formula & system & method & remark & result \\
\hline
reaction 1/2 [Cu(Me-amd)]2(g) + 1/2 chd(g) → Cu(s) + HMe-amd(g) + 1/2 C6H6(g) & HMe-amd: N,N'-dimethylacetamidine, Me-amd: N,N'-dimethylacetamidinate, chd: 1,3-cyclohexadiene & ωB97M(2) with measured sublimation enthalpies & the same calculation in ωB97M-V missed its lab check & reaction enthalpy at 298 K -0.41 eV \\
cubic yttrium oxide & $\mathrm{V_{Y}}$ center, on the Y site with 6 O neighbours at a mean 2.28 Å, net spin 1 μB at charge 0 and 0 μB at charge -1 & HISS + one-dimensional multiphonon theory with HSE06 coupling & one charge is never the lowest (negative U); the host also self-traps holes; from an extrapolated curve; such values missed their lab check badly, and real capture can be far faster & hole trapping cross-section at 300 K, direct multiphonon mechanism, trap charge -1 before capture 2.2e-15 cm² \\